DFT results

Al_Rh at the Σ3 (111)[1$\bar{1}$0] STGB in CsCl-type RhAl, substituting on the most compressed Rh site, one antisite atom per 0.61 nm² by r²SCAN (remark: not checked against measurements; the antisite atom relaxes over 1 Å off that site) → segregation energy E$_{seg}$ (zero: solute substituting in bulk RhAl, negative: bound) -1.80 eV